{"formula": "Cd2Zn3S4Se", "sg": "I-4m2", "xc": "MACE-MPA-0+D3(BJ) (machine-learned potential)", "bulk modulus [GPa]": 67}
{"formula": "VCrNi8", "sg": "P4/m", "xc": "DFT-PBEsol", "bulk modulus [GPa]": 246}
{"formula": "LaCuIn3", "sg": "I4mm", "xc": "PET-MAD-S 1.6 (machine-learned potential)", "bulk modulus [GPa]": 74}
{"formula": "Sr2NiCuP2", "sg": "P-6m2", "xc": "SevenNet-l3i5 (machine-learned potential)", "bulk modulus [GPa]": 69}